Simulation summary

MgHf4Zn5 (P4/mmm), (110) facet, d_slab = 4.6 Å | r2SCAN | work function 4.02 eV
Cu2STe (P4mm), free-standing 2D crystal, number of layers: 2 | rev-vdW-DF2 (remark: doubtful) | work function 6.34 eV
NbAu4 (I4/m), (110) surface, 13.5 Å film | MS-PBEl | work function 5.08 eV
RuIrCo4 (Amm2), (010) facet, d_slab = 3.9 Å | PBEsol | work function 4.64 eV